Computed values

Q: What does r2SCAN meta-GGA give for an N vacancy near the SiO<sub>2</sub>/GaN interface, polar faces of GaN (SiO<sub>2</sub>/GaN interface 1, gallium-polar (0001) orientation of the GaN, 1.3 Å into the GaN) (remark: one site in one model; shallow levels aren't counted; the defect moves or rebonds away from this site; includes a wider rearrangement of the stack; its rebonding leaves an atom further out short of a bond)?
A: The stable charge with the Fermi level at the VBM of GaN is 3 e and the stable charge with the Fermi level at the CBM of GaN is 0.00 e.